ordered Hf0.5Zr0.5O2 (space group Pc), Zr monovacancy, net spin 0 μB at charge -2 and 1 μB at charge -3, in a metastable form at charge -2 | r²SCAN (remark: one charge is never the lowest (negative U)) | configuration coordinate displacement ΔQ for the -2/-3 transition: 4.71 amu^½ Å | maximum ionic displacement between the -2 and -3 charge states: 0.44 Å
NbRhP (niobium rhodium phosphide) (space group Pnma), r2SCAN structure, axes b < a < c | LAK + Boltzmann transport with a constant relaxation time (remark: the same calculation in r2SCAN missed its lab check on Hall coefficients for a constant mean free path; a component's sign depends on the scattering that is assumed) | ordinary Hall effect (OHE) coefficient in a weak a-axis magnetic field at 295 K (negative for electrons): 0.251 ×10⁻¹⁰ m³/C | normal Hall coefficient at 295 K (low field along b, negative for n-type conduction): -3.50 ×10⁻¹⁰ m³/C | 295 K low-field ordinary Hall coefficient (B along c, electrons negative, holes positive): 0.319 ×10⁻¹⁰ m³/C | ordinary Hall effect (OHE) coefficient averaged over orientations at 295 K (weak field, negative for electrons): -0.975 ×10⁻¹⁰ m³/C